Calculated properties

DFT (r2SCAN) run on Zn substituting for Al at the Σ3 (111)[1-10] symmetric tilt grain boundary in CsCl-type IrAl, one solute atom per 0.62 nm² (remark: not checked against measurements) finished: minimum segregation energy over all sites, relative to a substitutional site in bulk IrAl (negative if bound) = 0.25 eV
DFT (r2SCAN) run on chlorine on Al sites in the IrAl(110) / Ta-terminated WC-type TaN(0001) coincidence interface, substitution at the most open Al site, coverage one solute per 1.14 nm², 9 and 16 surface cells matched, relative rotation 5.9°, TaN strained -0.4% and -4.2% (remark: not checked against measurements; an idealized interface, with no sites tried inside the TaN) finished: segregation energy relative to a substitutional site in bulk IrAl (negative = favorable segregation) = -1.88 eV